Q: What does ωB97X-D3(BJ) give for gaseous PClBr2⁺ (doublet, cation of: dibromochlorophosphine)?
A: The ZPE correction is 0.130 eV.

Task: estimate the ωB97X-D3(BJ) result for gaseous BHMe2⁺ (doublet, cation of: dimethylborane).
Answer: ZPE correction 2.193 eV